Simulation summary

crystal	symmetry	system	method	remark	energy of the pair relative to the two isolated defects [eV]
BiSb11Te12	No. 12	widely separated impurity pair	r2SCAN+D3(BJ)	-	-0.003
Co9PdB4P2	No. 67	dopant pair: middle	MACE-MPA-0 (machine-learned potential)	-	-0.293
ordered Cu2ZnSnSe0.5S3.5	No. 8	dopant pair: middle	r2SCAN	doubtful: the reference from which the result counts may be unsound	-0.002
Nb9Ni2Pt16	No. 12	dopant pair: middle	SevenNet-0 (machine-learned potential)	-	-0.022
Ga7HgP4As4	P1	far pair	PBEsol	doubtful: the cell, or its vacuum, may be too small for this result	-0.913
Ru7SSi8	No. 1	closely spaced dopants	mBEEF	doubtful: it includes the strain energy of another functional's geometry	-1.159
V7PbAl4C4	No. 8	widely separated impurity pair	PET-OMAD-S (machine-learned potential)	-	-0.453
Hf3Nb6Al5Hg	Cmmm	close pair	r2SCAN+SOC	doubtful: it includes the strain energy of another functional's geometry	-0.003
Ba6Ni2SiO7	No. 1	widely separated impurity pair	PET-OMat-S (machine-learned potential)	-	-4.622
Ir8Al7Co	Fd-3m	far pair	r2SCAN+rVV10	doubtful	0.383
Ba6Cu3Al2Ga19	No. 3	widely separated impurity pair	HSE12s	doubtful: it includes the strain energy of another functional's geometry	0.121
V9Zn2Si16	No. 1	closely spaced dopants	LDA	doubtful: it includes the strain energy of another functional's geometry	0.157
Ta8Nb2C7S	C2/m	middle pair	optB88-vdW	doubtful: it includes the strain energy of another functional's geometry	0.133
In7Al28As12S2Sb21	No. 1	dopant pair: middle	PBEsol	-	0.059
SrMo6PS7	No. 148	widely separated impurity pair	r2SCAN	doubtful: the cell, or its vacuum, may be too small for this result	-0.127
Cs3Y3Zn3BiSe8	No. 63	widely separated impurity pair	HSE06	doubtful: it includes the strain energy of another functional's geometry	-0.487